Computed values

HSE06 on r2SCAN geometries predicts that amorphous InGaZnO$_4$ with one added Ir atom (averaged over the lowest-energy site in each cell) (remark: not checked against measurements; a learned potential made the glass; charge or spin leaves the guest in some cells; an electronic state is unsure; a charge between them is left out, as it didn't stay on the guest) has a (3+/-) thermodynamic transition level above the valence band edge of 2.52 eV.

r2SCAN molecular dynamics gives one impact of a neutral 25 eV Ar atom on amorphous SiO$_2$ with 2.1 OSiMe3 and 2.1 OH groups per nm² (impinging normally, impact parameters 1.65 Å (H, 1.5 Å above the top) and 0.92 Å (O, 1.2 Å below the top), slab 0 K, at the peak-force instant for the projectile) (remark: the total energy wasn't well conserved; one trajectory, not a mean; a learned potential made the glass) a projectile kinetic energy E$_k$ of 14.88 eV.

r2SCAN+rVV10 gives an isolated W adatom on Cu(111) whose top layer contains Bi at a fraction of 1/4 (remark: functionals disagree on its spin; the added element's arrangement is assumed) a shortest interatomic distance to Cu at the top of the lowest hopping barrier of 2.34 Å, a height above the topmost atom of the clean surface at the saddle point of the lowest-barrier hop of 0.88 Å, a q$_{Bader}$ at the saddle point of the easiest hop of 0.32 e and an absolute value of the Hirshfeld-projected spin moment on the adatom, easiest-hop TS of 2.61 Bohr magnetons.

DFT-r2SCAN gives Br migration by the interstitial mechanism in IrSi (space group Pnma) (at rest Br takes a site of Si and pushes that atom out, at the highest saddle for diffusion along [010], Br next to 4 Si and 4 Ir, host Si displaced off the lattice sites) a Br Bader charge of -0.48 e and a bromine atomic volume V from Bader partitioning of 17.2 Å^3.

r2SCAN on HSE06 geometries gives substitutional carbon on the oxygen site next to substitutional tin on the hafnium site (C$_{O}$–Sn$_{Hf}$) in monoclinic HfO$_2$ (space group P2$_1$/c, No. 14) (charge -1, spin 1/2, on the O site with 4 Hf at a mean 2.20 Å, about C1 symmetry, nucleus: Hf with 6 O at 2.06 to 2.27 Å and 1 C at 2.28 Å, 2.28 Å from the atom with the most spin) (remark: this charge is never the stable one) an atomic spin population (Voronoi partitioning) of -0.003 electrons.

rev-vdW-DF2 predicts that the dissociation of adsorbed IrF$_6$ into adsorbed IrF$_5$ and F on NH-precovered Ir(211) (7.3 NH per nm²) (1.09 nm² of surface per periodic cell) (remark: this method missed its lab check on clean surfaces' barriers; includes a transfer of charge that depends on the cell, and is probably overstated; the layer rearranges into a higher form than its reference, and a lower one may exist) has an E$_a$ from the adsorbed reactant of 0.77 eV.

r2SCAN+rVV10 predicts that the reaction O-H* + InCp → O-In* + CpH (first ligand exchange) on hydroxylated rutile SnO2(110), with 4.7 terminal OH and 4.7 bridging OH per nm² (1.29 nm² cell) (remark: sensitive to the slab's thickness) has a bond distance of the new In-O bond in the product state of 2.32 Å.

BEEF-vdW on rescaled rev-vdW-DF2 geometries predicts that inward diffusion of Cl at the Al-terminated γ-TiAl(110) surface (indices of the four-atom cell, 1.5 Cl atoms/nm², from its most stable site on the surface to that up to 2.15 Å deep) (remark: not checked against measurements; the saddle leads to a state with a displaced host atom) has an overall electronic energy barrier (w/o ZPVE) of 4.35 eV.

r2SCAN molecular dynamics gives the recoil ejection of GaF2 from the surface of OH-bearing amorphous InGaZnO$_4$ in reconstructed form, with HF added at 6.9 per nm² (GaF$_2$ launched as a whole along the outward normal, its Ga having 2 bonds to surface O and lying 1.08 Å below the outermost atom, 1.16 nm² surface cell, T = 0 K) (remark: not checked against measurements; a learned potential made the glass) an estimated final outward KE of escaped GaF$_2$ following a recoil of 11.92 eV of 0.68 eV and an estimated final outward KE of escaped GaF$_2$ following a recoil of 12.58 eV of 1.58 eV.

optB88-vdW//rev-vdW-DF2 gives the reaction HCOOH* → HCOO* + H* on Mo(321) precovered with 5.4 I per nm² (1.11 nm² cell) (remark: the same calculation in rev-vdW-DF2 missed its lab check on clean surfaces' barriers) a coverage-induced shift of the transition-state energy from its clean-surface value, both relative to the gas phase of 0.85 eV.

r2SCAN on HSE06 geometries predicts that substitutional technetium on the indium site (Tc$_{In}$) in bixbyite In$_2$O$_3$ (charge +3, spin 1/2, on the In site with 6 O at a mean 2.19 Å, about C2 symmetry, nucleus: O with 1 Tc at 1.78 Å and 1 In at 2.40 Å, 1.78 Å from the atom with the most spin, mean of 2 alike) (remark: in a test radical the isotropic part was over 25% off the all-electron value) has an isotropic hyperfine parameter a for ¹⁷O of 0.39 MHz and an anisotropic part b of the ¹⁷O hyperfine interaction (A∥ = a$_{iso}$ + 2b) of -5.01 MHz.

RPBE//r2SCAN+rVV10 gives the removal of one surface atom as Co(g) on pristine CoSi$_2$(111) slab with Si-Co-Si trilayer termination after Br adsorption at 3.6 per nm² (simulation cell with a 1.10 nm² cross-section parallel to the surface) (remark: not checked against measurements; an upper bound) a lowest removal energy found among the sites, with any ligands supplied by the surface of 5.47 eV.